First-principles data

* (110) facet of RuAl, Al/Ru-terminated, with adsorbed C2H5, surface cell area 1.01 nm²: r2SCAN+rVV10//rev-vdW-DF2 (remark: not checked against measurements; a forced packing, past saturation; the slab's lower magnetic state isn't used) integral formation energy per adsorbate at 9.9 nm⁻², CH4(g)/H2(g) references 2.00 eV